Simulation summary

wurtzite GaN, substitutional Ru on the Ga site (Ru_Ga), charge -1, spin 2, about Cs symmetry, nucleus: Ru with 4 N at 2.13 to 2.16 Å, part of the defect and with the most spin by DD-PBE0 on HSE06 geometries (remark: not checked against measurements; the ground state is unsure) -> e²Qq/h for ¹⁰¹Ru 226 MHz